Formula  Case  Functional  Remark  Base-10 logarithm of the desorption rate constant in s⁻¹ at 200 °C  Base-10 logarithm of the desorption rate constant in s⁻¹ at 300 °C  Base-10 logarithm of the desorption rate constant in s⁻¹ at 400 °C
MoOCl2 on the Mo/Si-terminated (110) surface of tetragonal MoSi2  -  detailed balance with unit sticking on r2SCAN+rVV10//rev-vdW-DF2  the same calculation in rev-vdW-DF2 missed its lab check on binding energies  -28.4  -20.0  -14.2
CH3CH2CH3 adsorbed on the Mo (321) facet  -  detailed balance with unit sticking on r2SCAN+rVV10//rev-vdW-DF2  the same calculation in rev-vdW-DF2 missed its lab check on binding energies  8.9  10.1  11.0
1,3-cyclohexadiene adsorbed on Ru(10-11)  chd: 1,3-cyclohexadiene  detailed balance with unit sticking on rev-vdW-DF2  this method missed its lab check on binding energies; some starts fell apart, so it may be short-lived  -10.9  -5.8  -2.2
[CH3][N]1[SiH]2[N]([CH3])[C]12[CH3] adsorbed on Ir(111)  -  detailed balance with unit sticking on RPBE//rev-vdW-DF2  the same calculation in rev-vdW-DF2 missed its lab check on binding energies; a pose with a barely broken bond is lower; some starts fell apart, so it may be short-lived  0.5  4.2  6.7